Simulation summary

* YCu3(OH)6Cl3 [P-3m1]: r2SCAN dominant hopping parameter t for the frontier d bands 0.134 eV, spread of the on-site energies of the frontier d orbitals 0.00 eV, frontier d-band width 0.94 eV, effective lattice dimensionality set by the strong intersite hopping amplitudes 2